HSE06 gives GaScN2 (space group R-3m) (uniaxial strain ∥ [0001]: +1%) a computed E_gap of 2.62 eV.
r2SCAN predicts that InAl4Sb3As2 (space group R3m) (remark: without LO-TO splitting) has an ω_max(Γ) of 365 cm-1.
LDA gives GaNiPt2 (space group P4/mmm) a magnetic moment per atom of 0.00 μB per atom.
HSE06 predicts that W3Ta5N8 (space group C2/m) has a ΔH_f of -0.69 eV atom⁻¹.
r2SCAN predicts that Si4GeSn3 (space group P2) has a unit cell dimension a of 5.867 Å, a b-axis lattice constant of 5.922 Å, a c lattice constant of 5.878 Å, a density of 4.400 g/cm3, an average nearest-neighbor distance ⟨d_NN⟩ of 2.488 Å and a lattice angle β of the conventional cell of 90.36 deg.
HISS gives Ni5Ta (space group Cmmm) a computed E_gap of 0.00 eV.
r2SCAN predicts that CdBaOPo (space group P6_3mc) ((10-10) biaxial strain, ε_∥ = +2.25%, ε_⊥ = 0) (remark: doubtful) has a mean electronic dielectric constant ε_∞ of 6.426 and a long-wavelength refractive index n_∞ averaged over polarisation directions of 2.535.
r2SCAN predicts that ZnSnSbBi (space group R3m) has a unit cell dimension a of 4.549 Å, a c lattice constant of 22.14 Å, a density of 6.463 g/cm3 and an average nearest-neighbor distance ⟨d_NN⟩ of 2.743 Å.